Crystal  Space group  Method  Remark  ΔH_f [eV atom⁻¹]
orthorhombic RhIn3  Pnma, no. 62  r2SCAN meta-GGA  -  -0.36
chalcopyrite lithium aluminum telluride  -  DFT-LDA  doubtful: it includes the strain energy of another functional's geometry  -0.68
orthorhombic Ba4TeSeH4  Cmmm, no. 65  r2SCAN meta-GGA  -  -1.25
tetragonal HfZrTi3N5  I4mm, no. 107  BEEF-vdW  doubtful: it includes the strain energy of another functional's geometry  -1.63